We ran r2SCAN+rVV10 on MgGeSe3 (P21/m) and found that its EFG Vzz (Mg) is 1.73 ×10²¹ V/m², its asymmetry parameter η of the Mg EFG tensor is 0.10, its magnitude of e²qQ/h at the Mg site is 8.32 MHz, its highest zero-field quadrupole resonance frequency of the Mg nuclei is 2.49 MHz, its EFG Vzz (Ge) is -6.86 ×10²¹ V/m² and its asymmetry parameter η of the Ge EFG tensor is 0.23. We ran DFT (r2SCAN) on Nb2MoRh (P4/mmm) and found that its EFG Vzz (Nb) is 2.33 ×10²¹ V/m², its asymmetry parameter η of the Nb EFG tensor is 0.84, its magnitude of e²qQ/h at the Nb site is 18.0 MHz, its highest zero-field quadrupole resonance frequency of the Nb nuclei is 2.82 MHz, its EFG Vzz (Mo) is -7.33 ×10²¹ V/m² and its asymmetry parameter η of the Mo EFG tensor is 0.00. When ScMg4Au5 (P4/mmm) is calculated with DFT (r2SCAN), the EFG Vzz (Sc) is -0.48 ×10²¹ V/m², the asymmetry parameter η of the Sc EFG tensor is 0.00, the magnitude of e²qQ/h at the Sc site is 2.55 MHz and the highest zero-field quadrupole resonance frequency of the Sc nuclei is 0.547 MHz. When C12H6Li2O4 (P21/c) is calculated with r2SCAN+rVV10, the EFG Vzz (Li) is 0.12 ×10²¹ V/m², the asymmetry parameter η of the Li EFG tensor is 0.79, the magnitude of e²qQ/h at the Li site is 0.116 MHz and the highest zero-field quadrupole resonance frequency of the Li nuclei is 0.064 MHz.